When formation of cyclo[C(CH3)CH2CH2CH2CH]* and H* from cyclo[C(CH3)CH2CH2CH2CH2]* on the Rh(100) facet is calculated with harmonic transition-state theory on RPBE//rev-vdW-DF2, the log10 of the forward rate constant in s⁻¹ (200 °C) is 12.6, the log10 of the forward rate constant in s⁻¹ (300 °C) is 12.7, the log10 of the forward rate constant in s⁻¹ (400 °C) is 12.7 and the log10 of the backward rate constant in s⁻¹ (300 °C, per site at unit coverages) is 8.2.
When the reaction Ti(N(CH3)2)4* → Ti(N(CH3)2)3* + N(CH3)2* on Si-terminated C54-TiSi2(111) precovered with 3.9 N(CH3)2 per nm² (surface cell area 1.82 nm²) is calculated with rev-vdW-DF2 (remark: this method missed its lab check on clean surfaces' barriers; the search may have missed a lower arrangement of the layer), the activation barrier from the adsorbed reactant is 2.36 eV and the energy of the transition state relative to the gas-phase reactant is 1.77 eV.
When an In atom (bonded to 6 O; 3.69 Å from the defect) at an O vacancy with one H 3.1 Å away (charge -1; as H on metal; the missing O was bonded to 4 In; the metals nearest to the vacant site are In at 1.7 Å, In at 1.9 Å, In at 2.2 Å, In at 3.1 Å and In at 3.7 Å) in amorphous In-Ga-Zn oxide (In:Ga:Zn = 10:1:1) is calculated with LAK on r2SCAN geometries (remark: such values missed their lab check, which had only other elements; a learned potential made the glass; it may ionize in a larger cell; metals trap two of the electrons, and in HSE06 such forms are almost never as stable as charge +1), the quadrupole coupling C_Q of ¹¹⁵In is 76 MHz.
We ran DFT-r2SCAN on a vacancy of Ti in anatase TiO2 (I41/amd) (net spin 1 μB at charge -3 and 0 μB at charge -4) (remark: one charge is never the lowest (negative U); from an extrapolated curve; such barriers missed their lab check, and real ones can be far lower) and found that its Marcus capture barrier (electron capture at charge -3) is 0.23 eV.
When Zr replacing Hf complexed with S replacing O in baddeleyite-type hafnium oxide (charge +1, spin 1/2, on the O site with 3 Hf at a mean 2.08 Å, about C1 symmetry, nucleus: Hf with 6 O at 2.06 to 2.18 Å and 1 S at 2.44 Å, 2.44 Å from the atom with the most spin) is calculated with DFT-HSE06 (remark: this charge is never the stable one; the isotropic part lacks core polarization), the isotropic ¹⁷⁷Hf hyperfine coupling a is -13.8 MHz and the axial ¹⁷⁷Hf hyperfine coupling b (A∥ = a + 2b) is -0.72 MHz.
We ran r2SCAN+rVV10 on the band of the antisymmetric Ru-C stretch of C bonded to O and Ru (mixed with the skeletal bend at C bonded to three C and Ru; the higher in wavenumber of 2 such; one mode per cell) at the reacting site after the step Ru(dmbd)(CO)3 → Ru(dmbd)(CO)2* + CO (dmbd = 2,3-dimethylbutadiene) on OH-terminated α-Al2O3(0001) with 15.3 bridging OH nm⁻² (cell area 1.4 nm²) (remark: the product may have lower forms) and found that its mean length of the stretching bonds is 1.876 Å, its Cartesian force constant between the bond's two atoms (along the bond) is 11.3 eV/Å² and its share of the named motion in the band is 25 %.
We ran LC-ωPBE-D3(BJ)/SMD//B3LYP-D4 on the aqueous cleavage of the Ge-Si bond of GeH2-Si on an edge of a ten-atom cage cut from silicon and capped with H, as on a (100) face, with Si elsewhere (a cluster model of SiGe) by OH⁻ (3 further explicit waters, etchant at 1 mol/L, direct path with no adduct) (remark: this method missed its lab check; the change with temperature is unreliable; ωB97M-V's barriers for Ge and SiGe are far above those from measured etch rates) and found that its log10 of the Eyring rate per bond in s⁻¹ (80 °C, 1 mol/L of etchant) is -8.2.
We ran r2SCAN ΔSCF on r2SCAN+rVV10 geometries on a C atom (bonded to 3 H and C; one of 4 alike) of intact adsorbed Zr(NEtMe)4 on clean Si(100)-p(2×2) with buckled dimers (adsorbate coverage of 0.42 per nm²) (remark: not checked against measurements; partly dissociated, with a bond stretched by over 18%) and found that its core-level C 1s binding-energy shift (relative to C bonded to 3 H and C in gaseous Zr(NEtMe)4) is 0.19 eV, its initial-state part of the C 1s shift (relative to C bonded to 3 H and C in gaseous Zr(NEtMe)4) is 1.29 eV and its final-state (screening) part of the C 1s shift (relative to C bonded to 3 H and C in gaseous Zr(NEtMe)4) is -1.10 eV.